Calculated properties

According to LAK on r2SCAN geometries, an In atom (bonded to 5 O; 3.30 Å from the defect) at interstitial H (charge -1; as H on metal; nearest metals In at 1.8 Å, In at 2.0 Å, Ga at 3.0 Å, Ga at 3.0 Å and In at 3.1 Å) in glassy InGaZnO<sub>4</sub> (remark: such values missed their lab check, which had only other elements; a learned potential made the glass; usually not the lowest form at this charge; includes a lasting rearrangement of the glass) has a ¹¹⁵In C_Q of -245 MHz.